Calculated properties

With r2SCANh, we obtain for Zn₅Rb₂As₄ (space group No. 63) a theoretical minimum direct band gap of 1.50 eV, a theoretical band gap with SOC of 0.98 eV, a mass density of 5.47 g/cm³ and an energy above the convex hull of competing phases of 4 meV/atom.

Calculations on SnBa₂O₄ (space group No. 123) with HSE yield a theoretical minimum direct band gap of 3.21 eV.

Calculations on olivine Mg₂GeO₄ with r²SCAN yield a theoretical minimum direct band gap of 4.29 eV. When Mg2GeO4 (spinel, Fd-3m) is measured, the optical gap is 5.1 eV (film, spectroscopic ellipsometry).

With HSE, we obtain for HgSHCl (space group No. 186) a theoretical minimum direct band gap of 2.21 eV and a theoretical band gap with SOC of 2.14 eV.

With r2SCAN+U, we obtain for Cu₅Na₂Si₄O₁₄ (space group No. 2) a theoretical minimum direct band gap of 2.41 eV.

With HSE, we obtain for LiRbHPO₃ (space group No. 5) a theoretical minimum direct band gap of 7.73 eV.

Calculations on Rb2AgAu3I8 (space group C2/c) with HSE yield a theoretical minimum direct band gap of 1.15 eV and a theoretical band gap with SOC of 1.11 eV.

With HSE, we obtain for orthorhombic CoLa₂O₄ a theoretical minimum direct band gap of 3.07 eV.

With r2SCAN+U, we obtain for Cs2Mo3O10 (space group C2/c) a theoretical minimum direct band gap of 3.97 eV.

Calculations on Li2UO4 (space group Pnma) with HSE yield a theoretical minimum direct band gap of 4.04 eV.

Calculations on Sn3WO6 (space group R-3) with HSE yield a theoretical minimum direct band gap of 1.65 eV, a theoretical band gap with SOC of 1.15 eV, a mass density of 7.06 g/cm³ and an energy above the convex hull of competing phases of 141 meV/atom.

Calculations on AlInO₃ (space group No. 194) with HSE yield a theoretical minimum direct band gap of 4.44 eV, a theoretical band gap with SOC of 4.11 eV, a mass density of 5.83 g/cm³ and an energy above the convex hull of competing phases of 36 meV/atom.